First-principles data

According to r²SCAN, vanadium on a silicon site at a coherent twin boundary (CTB) on (111) in C1 Si1 in F-43m (twinned by rotation, not reflection, net charge +1) (remark: not checked against measurements) has a dopant segregation energy at the site closest to the fault plane, taken from the side of the polar fault with the lower dopant energy, negative values meaning segregation is favored of 0.112 eV and a minimum segregation energy over sites near the planar fault, for the side of the polar fault on which the defect has the lower energy, negative if bound to the fault of 0.024 eV.